First-principles data

| Formula | Symmetry | Method | Result |
|---|---|---|---|
| Ba2 Bi1 Nb1 O6 | #38 | r2SCAN | hole mass (harmonic mean over directions) 0.276 m_e |
| Au2 Eu1 Rh1 Si2 | #65 | PBE+U | largest spin moment on one atom 6.730 μB |